Within PET-MAD-S 1.6 (machine-learned potential), P substituting for Te in Cu3TaTe4 in P-43m (1 in 16) is found to have an energy of substitution of 0.52 eV. Within r²SCAN-L, Rh at the Nb position (Rh_{Nb}) in β-Nb2C (1 in 18) (remark: doubtful: it includes the strain energy of another functional's geometry) is found to have an energy of substitution of 1.05 eV. Si substituting for C (5-fold site) in CsNaC2 in Pbcm (1 in 16) was studied in DFT (r2SCAN), where its energy of substitution equals 1.52 eV. Nb at the Al position (Nb_{Al}) in B2 PdAl (1 in 16) was studied in DFT (PBEsol) (remark: doubtful), where its energy of substitution equals 2.31 eV. I at the Br position (I_{Br}) in tetragonal Cs2TlTiBr6 in I4/mmm, No. 139 (1 in 18) was studied in hybrid DFT (HSE06) (remark: doubtful: it includes the strain energy of another functional's geometry), where its energy of substitution equals 0.56 eV. Within hybrid DFT (HSE06), Ag at the Cu position (Ag_{Cu}) in triclinic Pt4Cu2Al9 in P-1, No. 2 (1 in 4) is found to have an energy of substitution of 0.60 eV. Within r²SCAN+D3(BJ)-ATM+SOC, Hf substituting for Ti (site 2 of 2) in Ti3C2N in C2/m (1 in 15) (remark: doubtful: it includes the strain energy of another functional's geometry) is found to have an energy of substitution of 0.25 eV. Within hybrid DFT (HSE06), Pb at the Nb position (Pb_{Nb}) (4-fold site) in orthorhombic Nb5Si3 in Fmmm, No. 69 (1 in 20) (remark: doubtful: it includes the strain energy of another functional's geometry) is found to have an energy of substitution of 5.51 eV. Nb at the Ti position (Nb_{Ti}) in ε-Ti2N (1 in 16) was studied in rev-vdW-DF2 (remark: doubtful: it includes the strain energy of another functional's geometry), where its energy of substitution equals 0.72 eV. Sb at the Te position (Sb_{Te}) in monoclinic Cd5S2Se2Te in Cm, No. 8 (1 in 4) was studied in DFT (r2SCAN), where its energy of substitution equals 1.75 eV. Se at the Te position (Se_{Te}) (next to 1 Ag and 2 In) in tetragonal AgIn5Te8 in P-42m, No. 111 (1 in 16) was studied in DFT (LDA) (remark: doubtful: it includes the strain energy of another functional's geometry), where its energy of substitution equals -0.31 eV. Within DFT (r2SCAN), Co at the Si position (Co_{Si}) (site 7 of 10) in orthorhombic SnGeSi10 in Pmm2, No. 25 (1 in 20) is found to have an energy of substitution of 1.79 eV. Zr at the Hf position (Zr_{Hf}) in monoclinic HfNb2C2 in C2/m, No. 12 (1 in 7) was studied in DFT (LDA) (remark: doubtful: it includes the strain energy of another functional's geometry), where its energy of substitution equals 0.06 eV. Within hybrid DFT (HSE06), Hf at the Ti position (Hf_{Ti}) in monoclinic TiNi2Te3 in P21/m, No. 11 (1 in 4) (remark: doubtful: it includes the strain energy of another functional's geometry) is found to have an energy of substitution of -0.25 eV. Ag at the Au position (Ag_{Au}) in cubic Hf3Au2Al in Fd-3m, No. 227 (1 in 8) was studied in MACE-MPA-0 (machine-learned potential), where its energy of substitution equals 0.93 eV. C substituting for N (next to 6 W) in W2MoN3 in P-6m2 (1 in 12) was studied in MACE-MPA-0 (machine-learned potential), where its energy of substitution equals 0.58 eV. Ni substituting for Cu in AgCu4Bi in F-43m (1 in 16) was studied in DFT (PBEsol), where its energy of substitution equals 0.13 eV. Within vdW-DF-cx, Ge at the Al position (Ge_{Al}) (next to 6 Al, 4 Cu and 4 Rh) in tetragonal RhCu2Al3 in P4/mmm, No. 123 (1 in 12) (remark: doubtful: it includes the strain energy of another functional's geometry) is found to have an energy of substitution of 1.44 eV. Ga at the Sn position (Ga_{Sn}) in monoclinic Mg2SnZnO4 in Pm, No. 6 (1 in 4) was studied in DFT (PBEsol), where its energy of substitution equals -0.11 eV. F at the O position (F_{O}) (site 3 of 6) in triclinic Sc2ZnVO6 in P1, No. 1 (1 in 18) was studied in vdW-DF-C09 (remark: doubtful: it includes the strain energy of another functional's geometry), where its energy of substitution equals -0.15 eV. Ag at the Zn position (Ag_{Zn}) in hexagonal PdCu6Zn in P-6m2, No. 187 (1 in 6) was studied in DFT (PBEsol), where its energy of substitution equals 0.54 eV. Within optB88-vdW, Ge at the Al position (Ge_{Al}) (next to 3 Cu and 3 Pt) in trigonal Pt2NiCuAl6 in P3m1, No. 156 (1 in 24) (remark: doubtful: it includes the strain energy of another functional's geometry) is found to have an energy of substitution of 1.47 eV. Within SevenNet-l3i5 (machine-learned potential), Cl at the Se position (Cl_{Se}) (site 3 of 3) in monoclinic Ta2PdSe6 in C2/m, No. 12 (1 in 30) (remark: doubtful: it includes the strain energy of another functional's geometry) is found to have an energy of substitution of -0.34 eV. Within N12, Pt at the Pd position (Pt_{Pd}) in monoclinic La2PdGe2 in C2/m, No. 12 (1 in 6) (remark: doubtful: it includes the strain energy of another functional's geometry) is found to have an energy of substitution of -0.36 eV. Within DFT (LDA), S at the I position (S_{I}) (site 2 of 2) in orthorhombic Na2GaI3 in Immm, No. 71 (1 in 27) (remark: doubtful: it includes the strain energy of another functional's geometry) is found to have an energy of substitution of 1.40 eV. Within r²SCAN+rVV10, Cd at the Ag position (Cd_{Ag}) (site 2 of 2) in orthorhombic Ag3NbSe2Te2 in Cmm2, No. 35 (1 in 12) (remark: doubtful: it includes the strain energy of another functional's geometry) is found to have an energy of substitution of 0.32 eV. Within DFT (PBEsol), Mn at the Si position (Mn_{Si}) in wurtz-stannite Cu2CdSiS4 (1 in 4) is found to have an energy of substitution of 1.14 eV. Sb at the Ge position (Sb_{Ge}) in hexagonal Sc2GeTe in P63/mmc, No. 194 (1 in 8) was studied in DFT (PBEsol), where its energy of substitution equals -0.40 eV. Te at the As position (Te_{As}) (site 3 of 3) in tetragonal Al6As5Sb in P-4m2, No. 115 (1 in 20) was studied in r²SCAN+SOC (remark: doubtful: it includes the strain energy of another functional's geometry), where its energy of substitution equals 1.44 eV. Within MS0, Se at the Sb position (Se_{Sb}) in monoclinic Zn2Si2As3Sb in C2, No. 5 (1 in 4) (remark: doubtful: it includes the strain energy of another functional's geometry) is found to have an energy of substitution of 0.24 eV. Within hybrid DFT (HSE06), vanadium at the Sc position (next to 2 C and 1 N) in monoclinic Sc4CNSe2 in P2/m, No. 10 (1 in 16) is found to have an energy of substitution of 1.23 eV. Si substituting for As in monazite-type LaAsO4 in P21/c (1 in 4) was studied in DFT (PBEsol) (remark: doubtful: two programs disagree under PBEsol), where its energy of substitution equals -2.17 eV.